{"compound": "(PbO)₀.₄₉(TeO₂)₀.₅₁ glass", "method": "r2SCAN+rVV10", "remark": "a learned potential made the glass", "gravimetric density [g cm⁻³]": 6.826, "elastic modulus (E) [GPa]": 28.9, "average cation coordination number": 4.50, "average distance between bonded atoms [Å]": 2.257, "formation energy [eV/atom]": -1.21}
{"compound": "amorphous Al71B22Zr7 oxide", "method": "r2SCAN+rVV10", "remark": "a learned potential made the glass", "gravimetric density [g cm⁻³]": 3.109, "elastic modulus (E) [GPa]": 117, "average cation coordination number": 4.37, "average distance between bonded atoms [Å]": 1.778, "formation energy [eV/atom]": -3.08}
{"compound": "amorphous Sb27Se39Te34", "method": "r2SCAN+rVV10", "remark": "a learned potential made the glass", "gravimetric density [g cm⁻³]": 5.487, "elastic modulus (E) [GPa]": 20.1, "average distance between bonded atoms [Å]": 2.719, "formation energy [eV/atom]": -0.0694}
{"compound": "Ga₂₉As₃₁Se₄₀ glass", "method": "r2SCAN+rVV10", "remark": "a learned potential made the glass", "gravimetric density [g cm⁻³]": 4.778, "elastic modulus (E) [GPa]": 35.5, "mean coordination number": 3.18, "average distance between bonded atoms [Å]": 2.463, "formation energy [eV/atom]": -0.345}
{"compound": "amorphous Si51Y37P12 oxide", "method": "r2SCAN+rVV10", "remark": "a learned potential made the glass", "gravimetric density [g cm⁻³]": 3.498, "elastic modulus (E) [GPa]": 83.6, "average cation coordination number": 4.96, "average distance between bonded atoms [Å]": 1.962, "formation energy [eV/atom]": -3.24}
{"compound": "amorphous Al70Ta30 oxide", "method": "r2SCAN+rVV10", "remark": "a learned potential made the glass", "gravimetric density [g cm⁻³]": 5.151, "elastic modulus (E) [GPa]": 131, "average cation coordination number": 4.94, "average distance between bonded atoms [Å]": 1.869, "formation energy [eV/atom]": -3.14}
{"compound": "(Ta₂O₅)₀.₅₂₇(ZrO₂)₀.₄₇₃ glass", "method": "r2SCAN+rVV10", "remark": "a learned potential made the glass", "gravimetric density [g cm⁻³]": 7.029, "elastic modulus (E) [GPa]": 113, "average cation coordination number": 5.94, "average distance between bonded atoms [Å]": 2.019, "formation energy [eV/atom]": -3.20}
{"compound": "amorphous Si62Ca38 oxide", "method": "r2SCAN+rVV10", "remark": "a learned potential made the glass", "gravimetric density [g cm⁻³]": 2.703, "elastic modulus (E) [GPa]": 70.1, "average cation coordination number": 4.84, "average distance between bonded atoms [Å]": 2.007, "formation energy [eV/atom]": -3.14}
{"compound": "(HfO₂)₀.₈₇₆(Ta₂O₅)₀.₁₂₄ glass", "method": "r2SCAN+rVV10", "remark": "a learned potential made the glass", "gravimetric density [g cm⁻³]": 9.017, "elastic modulus (E) [GPa]": 132, "average cation coordination number": 6.34, "average distance between bonded atoms [Å]": 2.083, "formation energy [eV/atom]": -3.55}
{"compound": "(SiO₂)₀.₇₅(B₂O₃)₀.₁₃₁(Al₂O₃)₀.₁₁₉ glass", "method": "r2SCAN+rVV10", "remark": "a learned potential made the glass", "gravimetric density [g cm⁻³]": 2.216, "elastic modulus (E) [GPa]": 61.3, "average cation coordination number": 3.82, "average distance between bonded atoms [Å]": 1.602, "formation energy [eV/atom]": -2.89}
{"compound": "non-crystalline Ni₆₂B₃₁P₇", "method": "r²SCAN", "remark": "a learned potential made the glass", "gravimetric density [g cm⁻³]": 7.506, "mean coordination number": 11.2, "average distance between bonded atoms [Å]": 2.319, "formation energy [eV/atom]": -0.209}
{"compound": "(SiO₂)₀.₉₅(ZnO)₀.₀₅ glass", "method": "r2SCAN+rVV10", "remark": "a learned potential made the glass", "gravimetric density [g cm⁻³]": 2.314, "elastic modulus (E) [GPa]": 62.8, "average cation coordination number": 3.96, "average distance between bonded atoms [Å]": 1.629, "formation energy [eV/atom]": -2.91}
{"compound": "(ZnO)₀.₇₄₃(In₂O₃)₀.₀₉₃(SiO₂)₀.₁₆₄ glass", "method": "r2SCAN+rVV10", "remark": "a learned potential made the glass", "gravimetric density [g cm⁻³]": 5.271, "elastic modulus (E) [GPa]": 84.6, "average cation coordination number": 4.38, "average distance between bonded atoms [Å]": 1.973, "formation energy [eV/atom]": -1.87}
{"compound": "(HfO₂)₀.₈₅₁(BaO)₀.₁₂₃(Ta₂O₅)₀.₀₂₆ glass", "method": "r2SCAN+rVV10", "remark": "a learned potential made the glass", "gravimetric density [g cm⁻³]": 8.729, "elastic modulus (E) [GPa]": 125, "average cation coordination number": 6.58, "average distance between bonded atoms [Å]": 2.214, "formation energy [eV/atom]": -3.66}
{"compound": "(ZrO₂)₀.₆₀₁(Nb₂O₅)₀.₂₂₇(TiO₂)₀.₁₇₂ glass", "method": "r2SCAN+rVV10", "remark": "a learned potential made the glass", "gravimetric density [g cm⁻³]": 5.025, "elastic modulus (E) [GPa]": 114, "average cation coordination number": 6.20, "average distance between bonded atoms [Å]": 2.057, "formation energy [eV/atom]": -3.29}
{"compound": "Ge₃₇Sb₅Te₂₈Se₃₀ glass", "method": "r2SCAN+rVV10", "remark": "a learned potential made the glass", "gravimetric density [g cm⁻³]": 5.078, "elastic modulus (E) [GPa]": 23.5, "mean coordination number": 2.79, "average distance between bonded atoms [Å]": 2.568, "formation energy [eV/atom]": -0.0663}